DFT results

According to DFT (r2SCAN), CsCl-type FeSi has a mean Fermi speed of 1.925 10⁵ m/s and an energy per atom referenced to the P213 structure of 3.28 meV per atom. At the AM05 level, CaSnBi2 (P4/mmm, no. 123) (remark: doubtful) shows a mean Fermi speed of 8.155 10⁵ m/s.